Formula, System, Theory, Remark, Result
"Si(100)-(2×1), with one Cl on each dimer atom", "etch step (*Si)2(*SiCl)SiCl + HCl(g) → (*Si)(*SiCl)SiCl2 + *SiH (HCl breaking the Si-Si back bond), 1.18 nm² cell", RPBE//r2SCAN+rVV10, r2SCAN+rVV10 missed its lab check on barriers, "activation energy from the adsorbed state 2.20 eV; ΔETS (relative to the separated reactants) 2.28 eV; reverse reaction barrier 1.31 eV; overall barrier height, max(Ej − Ei) for state j after state i 2.28 eV"
chlorinated monoclinic HfO2(-111) surface at a Cl coverage of 9.2 nm⁻², "ligand transfer Cl* + BBr3 → Br* + BClBr2, which hands Br to a top Hf atom (originally bonded to 4 O and 3 Cl), 1.31 nm^2 surface supercell", HSE06-D3(BJ)//r2SCAN+rVV10, r2SCAN+rVV10 missed its lab check on barriers; a lower path may exist; includes the strain of a crowded layer, "activation energy from the adsorbed state 1.48 eV; ΔETS (relative to the separated reactants) 0.94 eV; effective activation energy Ea,eff (largest uphill climb from any state to a later one, desorption included) 1.48 eV"
α-cristobalite SiO2(101) surface with a single-silanol density of 4.9 nm⁻², "reaction Mo(CO)6 → Mo(CO)5* + CO (neutral ligand's displacement), periodic surface cell, 1.63 nm²", HSE06-D3(BJ)//r2SCAN+rVV10, not checked against measurements, "activation energy from the adsorbed state 1.34 eV; energy of the transition state above the separated reactants 0.73 eV; barrier for the back reaction of the adsorbed products 0.59 eV; maximum uphill energy along the full pathway through desorption, from any state to any later one 1.34 eV"
otherwise H-covered Si(111), "reaction Cl* + H* → HCl(g) (recombinative desorption) at two neighbouring top atoms (Ge-Cl and Ge-H), 1.15 nm² cell", RPBE//r2SCAN+rVV10, "r2SCAN+rVV10 missed its lab check on barriers; a state with two lone dangling bonds may have a lower, spin-polarized form; the saddle may be that of another motion", "activation energy 1.90 eV; barrier for the back reaction of the adsorbed products 0.02 eV; maximum uphill energy along the full pathway through desorption, from any state to any later one 2.01 eV"
non-crystalline Si3N4 with 4.3 surface NH2 and 4.3 surface NH per square nanometer, "reaction N-H* + MoCl5 → N-MoCl4* + HCl, simulation cell cross-section 1.16 nm²", rev-vdW-DF2//r2SCAN+rVV10, r2SCAN+rVV10 missed its lab check on barriers; includes a surface proton's move; its edge-sharing tetrahedra may be unusually reactive; one patch of a glass that a learned potential made; the slab has a lower form, activation barrier from the adsorbed state 1.43 eV
bare TiN(100), "reaction MoO2Br2 → MoO2Br* + Br*, 1.16 nm² cell", RPBE//r2SCAN+rVV10, r2SCAN+rVV10 missed its lab check on barriers, activation barrier from the adsorbed state 0.58 eV; saddle-point energy relative to the isolated reactants -1.82 eV
2×2 Ga adatom structure of clean GaN(0001), "reaction GeH4(g) → GeH3* + H* (dissociative adsorption; GeH3 goes to the Ga rest atom and H to the Ga adatom) at an adatom and the nearest rest atom (bare Ga and bare Ga), periodic surface cell, 1.05 nm²", r2SCAN+rVV10, this method missed its lab check on barriers, "activation energy from the adsorbed state 0.59 eV; energy of the transition state above the separated reactants 0.01 eV; Ea,rev 1.71 eV; overall kinetic barrier (largest cumulative energy climb between any state and a later one) 0.59 eV"
amorphous WO3 with 4.1 OH per nm² (a model of tungsten's native oxide), "reaction O-H* + MoO2Br2 → O-MoOBr2(OH)*, 1.46 nm² cell", HSE06-D3(BJ)//r2SCAN+rVV10, r2SCAN+rVV10 missed its lab check on barriers; a lower path may exist; one patch of a glass that a learned potential made, activation barrier from the adsorbed state 0.46 eV; saddle-point energy relative to the isolated reactants -0.27 eV
a-Al2O3 with a surface OH coverage of 7.2 per nm², "reaction O-[C4H12NSi]* + Mo(NtBu)2(NMe2)2 → O-Mo(NtBu)2(NMe2)* + [C4H12NSi]NMe2 (Mo(NtBu)2(NMe2)2 = bis(tert-butylimido)bis(dimethylamido)molybdenum) at a full inhibitor layer of bis(dimethylamino)dimethylsilane (bound by SiMe2(NMe2)2 + H* → SiC4H12N* + C2H7N; 1.8 per nm²), simulation cell cross-section 1.11 nm²", ωB97M-V//r2SCAN+rVV10, not checked against measurements; a higher saddle may lie on the way; an unconfirmed saddle; crowded by its periodic images; one patch of a glass that a learned potential made; the slab has a lower form, activation barrier from the adsorbed state 3.24 eV
(111)-oriented germanium in which every top surface atom carries one H atom, "etch step (*Ge)3GeF + HF(g) + HF(g) → (*Ge)2GeF2 + *GeH + HF(g) (HF breaking the Ge-Ge back bond, with a second HF as the proton's relay), supercell cross-section 1.25 nm²", HSE06-D3(BJ)//r2SCAN+rVV10, r2SCAN+rVV10 missed its lab check on barriers, activation energy from the adsorbed state 2.48 eV; ΔETS vs. isolated reactants 1.63 eV; transition-state energy relative to the adsorbed products 1.54 eV